First-principles data

According to r2SCAN, rhombohedral YZrAsSe in No. 160 has a bulk elastic modulus of 92 GPa. At the r²SCAN+U level, monoclinic NaMnO₂ (sodium manganese dioxide) in No. 8 shows a bulk elastic modulus of 101 GPa. According to r2SCAN, tetragonal LaVRu₄Ge₃ in No. 107 has a bulk elastic modulus of 166 GPa. At the r²SCAN+rVV10 level, Rb2KHoF6 in P21/c shows a bulk elastic modulus of 38 GPa.